Calculated properties

NaFe₃F₁₀ (I4̄2m)
functional: PBE+U
largest spin moment on one atom: 4.430 μB

TiAl (Cmcm)
functional: r2SCAN
density: 3.804 g/cm³
mean distance to the nearest neighbour: 2.645 Å
lattice constant a: 3.007 Å
lattice constant b: 10.43 Å
lattice constant c: 4.169 Å
mean distance from the Ti site to its 13 nearest neighbours: 2.920 Å
experiment: TiAl (P4/mmm): density 3.8 g/cm³ (stoichiometric binary)

CdHg₂Zn₂Te₅ (Imm2), +2.25% [100] uniaxial strain, lateral dimensions fixed
functional: Stillinger-Weber (force field)
lowest optical phonon at the zone centre (negative if imaginary): 33.93 cm⁻¹

zinc-blende AlP (F-43m), +3.6% uniaxial strain along [110], other dimensions held
functional: GFN1-xTB (tight binding)
energy relative to the unstrained cell: 10.05 meV/atom
uniaxial stress, positive in tension: 4.065 GPa

IrAl₃ (R3̄m)
functional: PBEsol
remark: doubtful
mean Fermi velocity: 6.338 10⁵ m/s

ordered Ni₃Ga₀.₅Al₀.₅ (P4/mmm), at a pressure of 4.5 GPa
functional: PBEsol
spin polarisation near the Fermi level: -37.69 %
largest spin moment on one atom: 0.240 μB

MgZnO2 (Pmn21)
functional: SCAN
calculated band gap: 2.3 eV
experiment: Mg0.5Zn0.5O (alloy): band gap 4.5 eV (film)

ordered Ta₀.₂Nb₀.₈C (R3̄m), (0001) biaxial strain, ε = +1.5%
functional: PBE
remark: doubtful: the k-mesh, or the interpolation on it, may be too coarse
density of states within about 0.2 eV of the Fermi level: 0.403 states/eV per atom

SrSeO3 (P21/m)
functional: HSEsol
calculated band gap: 5.0 eV

Ag3Cu2NiAl2 (Amm2)
functional: PBEsol
calculated band gap: 0.0 eV

TaMo₂ReS₈ (Pmm2)
functional: PET-MAD-S 1.6+D3(BJ) (machine-learned potential)
lowest optical phonon at the zone centre (negative if imaginary): 30.87 cm⁻¹

NbMo (R3̄m)
functional: rev-vdW-DF2
remark: doubtful: it includes the strain energy of another functional's geometry
energy relative to the Cmmm order: -9.651 meV/atom

Li₂CuIn (Fm3̄m)
functional: PBEsol
elastic constant C44: 46.34 GPa
Drude plasma energy (mean over directions): 7.924 eV
resistivity times mean free path, ρλ (mean over directions): 8.595 10⁻¹⁶ Ω m²
Poisson's ratio (Hill average): 0.334

TaVN₂ (P4/mmm)
functional: PBEsol
density of states within about 0.2 eV of the Fermi level: 0.703 states/eV per atom
spin polarisation near the Fermi level: 18.28 %
largest spin moment on one atom: 0.508 μB

WNbCo₆ (P4/mmm)
functional: PBEsol
calculated band gap: 0.0 eV

ordered MoS₁.₇₅Se₀.₂₅ (P3m1), (0001)-plane biaxial strain: -1.5%, cell clamped out of plane
functional: PBE+D3(BJ)
mean distance to the nearest neighbour: 2.400 Å
shortest distance from Mo to its first shell of neighbours: 2.384 Å
longest distance from Mo to its first shell of neighbours: 2.506 Å